According to PET-MAD-S 1.6 (machine-learned potential), the (110) face of HfAg4Zn5 in P4/mmm, #123 (film 6.5 angstroms in thickness) has a surface energy of 1.19 J/m2.
At the PET-OMAD-S (machine-learned potential) level, the (001) surface of PdSnS in P213 (9.2 Å film) shows a surface energy of 0.77 J/m2.
At the r²SCAN+SOC level, the (110) surface of PdAl4Si in I41/amd (8.4 Å film) (remark: doubtful: it includes the strain energy of another functional's geometry) shows a surface energy of 1.15 J/m2.
At the DFT (PBEsol) level, the (311) surface of YbAl3 in Pm-3m (7.6 Å film) shows a surface energy of 1.48 J/m2.
At the r²SCAN+SOC level, the (101) face of V5Se4 in I4/m, #87 (film 9.2 angstroms in thickness) (remark: doubtful: it includes the strain energy of another functional's geometry) shows a surface energy of 1.33 J/m2.
At the hybrid DFT (HSE06) level, the (100) face of Pt5Cu in C2/m, #12 (film 5.8 angstroms in thickness) (remark: doubtful: it includes the strain energy of another functional's geometry) shows a surface energy of 1.89 J/m2.
At the DFT (PBEsol) level, the (001) face of LaCrS3 in Pnma, #62 (film 13.0 angstroms in thickness) shows a surface energy of 0.87 J/m2.
At the DFT (PBEsol) level, the (010) face of BaCo2Ga5 in Immm, #71 (film 10.3 angstroms in thickness) shows a surface energy of 1.19 J/m2.
At the DFT (r2SCAN) level, the (010) surface of InGa3PSb3 in P1 (10.7 Å film) shows a surface energy of 0.47 J/m2.
According to DFT (r2SCAN), the (101) face of Nb4WSi3 in I4/mcm, #140 (film 9.0 angstroms in thickness) has a surface energy of 2.39 J/m2.
According to DFT (r2SCAN), the (100) surface of Ba3AuAg3 in C2/m (11.2 Å film) has a surface energy of 0.48 J/m2.
At the HSEsol level, the (110) face of Sc4PdIn3 in P4/mmm, #123 (film 7.0 angstroms in thickness) (remark: doubtful: it includes the strain energy of another functional's geometry) shows a surface energy of 1.24 J/m2.
According to r²SCAN+D3(BJ)-ATM, the (001) face of Hf2Zr2N3 in C2/m, #12 (film 10.8 angstroms in thickness) has a surface energy of 2.27 J/m2.
At the PET-MAD-S 1.6 (machine-learned potential) level, the (10-10) face of HfRhAs in P-62m, #189 (film 11.4 angstroms in thickness) shows a surface energy of 2.09 J/m2.
At the DFT (PBEsol) level, the (001) face of RuNiAl in Cmcm, #63 (film 3.8 angstroms in thickness) shows a surface energy of 2.34 J/m2.
At the r²SCAN+rVV10 level, the (010) face of MnFeB2 in Amm2, #38 (film 4.3 angstroms in thickness) shows a surface energy of 3.59 J/m2.